{"formula": "ferroelectric orthorhombic HfO₂", "case": "C dopant on an O site, charge +1, spin 1/2, on the O site with 4 Hf at a mean 2.18 Å, about C1 symmetry, nucleus: O with 3 Hf at 2.04 to 2.22 Å, 2.56 Å from the atom with the most spin", "xc": "HSE", "remark": "the electron may be partly the host's own", "isotropic ¹⁷O hyperfine coupling a [MHz]": -21.0, "axial ¹⁷O hyperfine coupling b (A∥ = a + 2b) [MHz]": -6.62, "quadrupole coupling eQVzz/h of ¹⁷O [MHz]": 1.94, "field-gradient asymmetry η": 0.14, "net spin on the atom (in its Voronoi cell) [electrons]": 0.044, "net s spin on the atom (in its PAW sphere) [electrons]": 0.003}
{"formula": "A-type La₂O₃", "case": "O vacancy defect, charge -2, spin 1, on the O site with 4 La at a mean 2.39 Å, about C3v symmetry, nucleus: O with 4 La at 2.34 to 2.43 Å, 4.64 Å from the atom with the most spin, mean of 3 alike", "xc": "r2SCAN on HSE06 geometries", "remark": "in a test radical the isotropic part was over 25% off the all-electron value", "isotropic ¹⁷O hyperfine coupling a [MHz]": -1.22, "axial ¹⁷O hyperfine coupling b (A∥ = a + 2b) [MHz]": -1.01}
{"formula": "α-quartz SiO2", "sg": "P3221", "case": "B on Si's site next to interstitial Cu, charge -1, spin 1/2, about C2 symmetry, nucleus: O with 2 Si at 1.60 to 1.71 Å, 2.57 Å from the atom with the most spin, mean of 2 alike", "xc": "r2SCAN on HSE06 geometries", "remark": "this charge is never the stable one; in a test radical the isotropic part was over 25% off the all-electron value", "isotropic ¹⁷O hyperfine coupling a [MHz]": -117, "axial ¹⁷O hyperfine coupling b (A∥ = a + 2b) [MHz]": -24.5}
{"formula": "α-Al₂O₃", "case": "Mg dopant on an Al site next to the H interstitial, charge +1, spin 1/2, about C1 symmetry, nucleus: O with 4 Al at 1.87 to 2.03 Å, 2.46 Å from the atom with the most spin", "xc": "r2SCAN on HSE06 geometries", "remark": "this charge is never the stable one; in a test radical the isotropic part was over 25% off the all-electron value", "isotropic ¹⁷O hyperfine coupling a [MHz]": -24.9, "axial ¹⁷O hyperfine coupling b (A∥ = a + 2b) [MHz]": -25.5}